Calculated properties

W$_{2}$MoGeSi$_{5}$ [I4mm, #107], neutral Mo antisite on the Si site (site 3 of 5), calculated in a cell of 36 atoms by PBE => density of states within about 0.4 eV of the Fermi level 0.283 states/eV per atom
Mo$_{3}$Al [Immm, #71] by PW91 => density of states within about 0.2 eV of the Fermi level 0.776 states/eV per atom, mean Fermi velocity 3.675 10⁵ m/s
NbMoWS6 [P1], sheet, 2 layers by PBE+D3(BJ) => calculated band gap 0.0 eV
TaNbN2 [Pc] by RPBE => hole mass (harmonic mean over directions) 0.180 m_e, energy of mixing from NbN and TaN in the I41md structure -3.651 meV/atom
HfZrSi$_{2}$ [P2$_{1}$/c, #14] by PBE => density of states within about 0.4 eV of the Fermi level 0.288 states/eV per atom
Zr$_{2}$CSn MAX phase by PBE => volume 18 Å³ per atom
CuIn$_{2}$O$_{4}$ [I4$_{1}$/amd, #141], neutral Li in an interstitial position, calculated in a cell of 28 atoms by PBEsol => largest spin moment on one atom 0.531 μB
t-Te, neutral O in an interstitial position, calculated in a cell of 27 atoms by PBE+D3(BJ) => calculated gap between filled and empty levels 0.023 eV
WMoS$_{3}$Se [P3m1, #156], Re dopant on a Mo site, 1 of 4 replaced by LDA (remark: doubtful: it includes the strain energy of another functional's geometry) => substitution energy 2.0 eV
ScAlO$_{3}$ (1 0 0) surface [C2/m, #12], 18.5 Å thick by PBEsol => calculated band gap 4.2 eV
L10 AgAu [P4/mmm, #123] by PET-OMat-S (machine-learned potential) => volume 18 Å³ per atom
alpha-Ta$_{2}$C by PBEsol => density of states within about 0.2 eV of the Fermi level 0.232 states/eV per atom, mean Fermi velocity 4.399 10⁵ m/s